scalar-relativistic LDA run on isolated system of one neutral technetium atom and one neutral platinum atom, lowest-energy state found, with respect to the isolated atoms (remark: not checked against measurements; lacks spin-orbit coupling, which matters here) finished: interaction energy (1.1 Å apart) = 146.5 eV, interaction energy (1.2 Å apart) = 87.92 eV, interaction energy (1.3 Å apart) = 51.69 eV, interaction energy (1.4 Å apart) = 29.34 eV, interaction energy (1.5 Å apart) = 15.61 eV, interaction energy (1.6 Å apart) = 7.244 eV
scalar-relativistic CCSD(T) run on an isolated pair of neutral Ru and Cd atoms, lowest electronic state found, relative to the separate atoms (remark: not checked against measurements) finished: interaction energy (1.5 Å apart) = 27.73 eV, interaction energy (1.6 Å apart) = 18.53 eV, interaction energy (1.8 Å apart) = 7.626 eV, interaction energy (2 Å apart) = 2.782 eV, interaction energy (2.2 Å apart) = 0.813 eV, interaction energy (2.4 Å apart) = -0.097 eV
scalar-relativistic PBE0 run on an isolated pair of neutral Sc and Hg atoms, lowest electronic state found, relative to the separate atoms (remark: not checked against measurements) finished: interaction energy (0.7 Å apart) = 729.3 eV, interaction energy (0.8 Å apart) = 433.0 eV, interaction energy (0.9 Å apart) = 267.5 eV, interaction energy (1 Å apart) = 170.7 eV, interaction energy (1.1 Å apart) = 111.5 eV, interaction energy (1.2 Å apart) = 74.13 eV
scalar-relativistic MP2 run on isolated system of one neutral boron atom and one neutral mercury atom, lowest-energy state found, with respect to the isolated atoms (remark: not checked against measurements) finished: interaction energy (0.2 Å apart) = 6349.9 eV, interaction energy (0.25 Å apart) = 3927.5 eV, interaction energy (0.3 Å apart) = 2589.0 eV, interaction energy (0.35 Å apart) = 1761.2 eV, interaction energy (0.4 Å apart) = 1232.1 eV, interaction energy (0.45 Å apart) = 888.1 eV
scalar-relativistic Hartree-Fock run on an isolated pair of neutral Mg and Sr atoms, lowest electronic state found, relative to the separate atoms (remark: not checked against measurements) finished: interaction energy (1.1 Å apart) = 72.53 eV, interaction energy (1.2 Å apart) = 52.39 eV, interaction energy (1.3 Å apart) = 37.70 eV, interaction energy (1.4 Å apart) = 27.33 eV, interaction energy (1.5 Å apart) = 20.11 eV, interaction energy (1.6 Å apart) = 15.09 eV
scalar-relativistic r²SCAN run on isolated system of one neutral carbon atom and one neutral nickel atom, lowest-energy state found, with respect to the isolated atoms (remark: not checked against measurements) finished: interaction energy (0.35 Å apart) = 944.9 eV, interaction energy (0.4 Å apart) = 675.8 eV, interaction energy (0.45 Å apart) = 488.2 eV, interaction energy (0.5 Å apart) = 351.8 eV, interaction energy (0.6 Å apart) = 179.6 eV, interaction energy (0.7 Å apart) = 93.80 eV
scalar-relativistic CCSD(T) run on isolated system of one neutral molybdenum atom and one neutral rhenium atom, lowest-energy state found, with respect to the isolated atoms (remark: not checked against measurements) finished: interaction energy (0.4 Å apart) = 7222.2 eV, interaction energy (0.45 Å apart) = 5043.7 eV, interaction energy (0.5 Å apart) = 3549.4 eV, interaction energy (0.6 Å apart) = 1886.1 eV, interaction energy (0.7 Å apart) = 1078.4 eV, interaction energy (0.8 Å apart) = 632.1 eV
scalar-relativistic Hartree-Fock run on isolated system of one neutral chromium atom and one neutral mercury atom, lowest-energy state found, with respect to the isolated atoms (remark: not checked against measurements) finished: interaction energy (1.3 Å apart) = 54.95 eV, interaction energy (1.4 Å apart) = 37.87 eV, interaction energy (1.5 Å apart) = 26.45 eV, interaction energy (1.6 Å apart) = 18.63 eV, interaction energy (1.8 Å apart) = 8.942 eV, interaction energy (2 Å apart) = 4.330 eV
scalar-relativistic PBE0 run on isolated system of one neutral silicon atom and one neutral lutetium atom, lowest-energy state found, with respect to the isolated atoms (remark: not checked against measurements) finished: interaction energy (2 Å apart) = -0.101 eV, interaction energy (2.2 Å apart) = -1.687 eV
scalar-relativistic MP2 run on an isolated pair of neutral Ca and Kr atoms, lowest electronic state found, relative to the separate atoms (remark: not checked against measurements) finished: interaction energy (0.9 Å apart) = 207.5 eV, interaction energy (1 Å apart) = 140.1 eV, interaction energy (1.2 Å apart) = 69.46 eV, interaction energy (1.3 Å apart) = 49.29 eV, interaction energy (1.4 Å apart) = 35.27 eV, interaction energy (1.5 Å apart) = 25.39 eV
scalar-relativistic r²SCAN run on isolated system of one neutral manganese atom and one neutral hafnium atom, lowest-energy state found, with respect to the isolated atoms (remark: not checked against measurements; lacks spin-orbit coupling, which matters here) finished: interaction energy (1 Å apart) = 117.7 eV, interaction energy (1.1 Å apart) = 68.52 eV, interaction energy (1.2 Å apart) = 39.29 eV, interaction energy (1.3 Å apart) = 21.77 eV, interaction energy (1.4 Å apart) = 11.47 eV, interaction energy (1.5 Å apart) = 5.675 eV
scalar-relativistic PBE0 run on isolated system of one neutral krypton atom and one neutral platinum atom, lowest-energy state found, with respect to the isolated atoms (remark: not checked against measurements) finished: interaction energy (0.35 Å apart) = 9562.1 eV, interaction energy (0.4 Å apart) = 6586.8 eV, interaction energy (0.45 Å apart) = 4643.1 eV, interaction energy (0.5 Å apart) = 3299.6 eV, interaction energy (0.6 Å apart) = 1748.1 eV, interaction energy (0.7 Å apart) = 1004.6 eV
scalar-relativistic MP2 run on F–F pair (neutral atoms, isolated), lowest-energy state found, with respect to the isolated atoms (remark: not checked against measurements) finished: interaction energy (0.07 Å apart) = 10527.0 eV, interaction energy (0.1 Å apart) = 6252.4 eV, interaction energy (0.125 Å apart) = 4378.2 eV, interaction energy (0.15 Å apart) = 3215.6 eV, interaction energy (0.2 Å apart) = 1933.2 eV, interaction energy (0.25 Å apart) = 1267.0 eV
scalar-relativistic MP2 run on an isolated pair of neutral Zr and Cs atoms, lowest electronic state found, relative to the separate atoms (remark: not checked against measurements) finished: interaction energy (1.4 Å apart) = 64.03 eV, interaction energy (1.5 Å apart) = 44.19 eV, interaction energy (1.6 Å apart) = 30.62 eV, interaction energy (1.8 Å apart) = 14.37 eV, interaction energy (2 Å apart) = 6.529 eV, interaction energy (2.8 Å apart) = 0.107 eV
scalar-relativistic ωB97M-V run on isolated system of one neutral indium atom and one neutral barium atom, lowest-energy state found, with respect to the isolated atoms (remark: not checked against measurements) finished: interaction energy (2.4 Å apart) = 2.025 eV, interaction energy (2.6 Å apart) = 0.726 eV, interaction energy (2.8 Å apart) = 0.075 eV
scalar-relativistic MP2 run on isolated system of one neutral oxygen atom and one neutral fluorine atom, lowest-energy state found, with respect to the isolated atoms (remark: not checked against measurements) finished: interaction energy (0.07 Å apart) = 9410.9 eV, interaction energy (0.1 Å apart) = 5603.9 eV, interaction energy (0.125 Å apart) = 3926.9 eV, interaction energy (0.15 Å apart) = 2879.5 eV, interaction energy (0.2 Å apart) = 1714.7 eV, interaction energy (0.25 Å apart) = 1126.7 eV